{"compound": "RbSc2TlSe4", "space_group": "P-6m2", "system": "on the lattice of RbY2TlSe4", "method": "LDA", "theoretical VBM–CBM gap [eV]": 1.18}
{"compound": "Nb1 Pt3", "space_group": "Pm-3m, cubic", "system": "using the NbIr3 cell parameters", "method": "HSE06", "bulk modulus [GPa]": 369}